* (101) Ag2Cu7 surface (space group I4/mmm, No. 139), 10.9-Å-thick slab: MACE-MPA-0 (machine-learned potential) surface energy per unit area 1.22 J/m^2
* SrTl3, (111) thin film, film thickness ~8 Å: LDA+SOC (remark: doubtful: the k-mesh, or the interpolation on it, may be too coarse) DOS within ~0.2 eV of E_F 0.558 states/eV per atom
* YbCoO3 (space group Pnma), (100) surface, 10.8 Å film: r2SCAN meta-GGA (remark: 4f levels left out) EA 4.71 eV
* Fe3Al2Si3 (space group P-1, No. 2): DFT-LDA theoretical electronic gap between occupied and empty levels 0.182 eV
* RbTe (space group P-62m), Bi substituting for Te (site 2 of 2), 1 in 18: DFT (PBEsol) M_tot per cell 1 Bohr magnetons, maximum site-projected spin moment 0.308 Bohr magnetons
* Zr3AgZn2 (space group P4/mmm, No. 123), neutral Zr vacancy defect (8-fold site), 24-atom cell, chemical potentials of the pure elements: r2SCAN meta-GGA defect formation enthalpy ΔH_f 1.98 eV
* Ca4SnGeTe6 (space group C2/m): DFT-LDA (remark: doubtful: the cell and its end members may not have kept one structure) mixing enthalpy with respect to Immm Ca2SnTe3 and Immm Ca2GeTe3 0.444 meV/atom
* (010) Y6P5As surface (space group C2/m, No. 12), 11.9-Å-thick slab: PET-OMAD-S (machine-learned potential) surface energy per unit area 1.62 J/m^2
* (001) Sr8Ca surface (space group I4/mmm, No. 139), 11.8-Å-thick slab: BEEF-vdW DOS within ~0.2 eV of E_F 1.340 states/eV per atom
* CdZn5S3Se3 (space group Cm, No. 8), B on the Zn site (site 3 of 5), 1 in every 15 substituted: HSE06 hybrid DFT (remark: doubtful: it includes the strain energy of another functional's geometry) substitutional energy 4.06 eV
* Ca2Ru2O7 (space group I41/amd, No. 141), P on the O site (next to 2 Ru), 1 in every 28 substituted: HSE06 hybrid DFT (remark: doubtful: the cell isn't fully relaxed) substitutional energy 3.48 eV
* VB3 (space group C2/m, No. 12): WC (remark: doubtful: it includes the strain energy of another functional's geometry) formation energy per atom -0.54 eV/atom
* (100) CaNiO3 surface (space group I4/mcm, No. 140), 7.6-Å-thick slab: DFT (PBEsol) magnetic moment per atom 0.06 Bohr magnetons per atom
* WSi (space group P4/nmm, No. 129), As on the Si site, 1 in every 16 substituted: OFR2 (remark: doubtful: it includes the strain energy of another functional's geometry) substitutional energy 0.73 eV
* (0001) Ni3AuBi8 surface (space group R-3, No. 148), 3.7-Å-thick slab: HISS (remark: doubtful: it includes the strain energy of another functional's geometry) surface energy per unit area 0.38 J/m^2
* LaAuCu4 (space group F-43m, No. 216), Cd on the Au site, 1 in every 4 substituted: r2SCAN+SOC (remark: doubtful: it includes the strain energy of another functional's geometry) substitutional energy 0.54 eV
* W6Mo (space group C2/m), (100) surface, 9.0 Å film: DFT (PBEsol) E_vac − E_F 4.31 eV
* AuAg3In (space group R3m), (11-20) surface, 10.4 Å film: HSE06 hybrid DFT DOS within ~0.2 eV of E_F 0.312 states/eV per atom
* Fe6Co2PdNi3 (space group P2/m, No. 10), neutral Ni on the Fe site (next to 2 Co, 4 Fe, 5 Ni and 1 Pd), cell size N_atoms = 24: HSE06 hybrid DFT DOS within ~0.4 eV of E_F 0.365 states/eV per atom, spin polarization near E_F -46.93 %, M_tot per cell 46.56 Bohr magnetons, maximum site-projected spin moment 3.329 Bohr magnetons
* TiHfTaSe6 (space group P3m1, No. 156), neutral Se vacancy defect (site 3 of 6), cell size N_atoms = 36: DFT-LDA DOS within ~0.4 eV of E_F 0.511 states/eV per atom
* Ti3Ag2 (space group I4/mmm): r2SCAN-L DOS within ~0.4 eV of E_F 1.103 states/eV per atom
* HfTaS2Se2 (space group Cm, No. 8): r2SCAN+D3(BJ) lattice constant a 13.67 Å, unit-cell parameter b 3.545 Å, length of lattice vector c 12.30 Å
* Sr2AlO3H (space group I4mm, No. 107), neutral H vacancy defect, cell size N_atoms = 35: DFT (PBEsol) M_tot per cell 1 Bohr magnetons, maximum site-projected spin moment 0.039 Bohr magnetons
* Sc3Si5 (space group P31m), neutral Sc interstitial, 24-atom cell, Sc-rich: MACE-MPA-0 (machine-learned potential) defect formation enthalpy ΔH_f 1.17 eV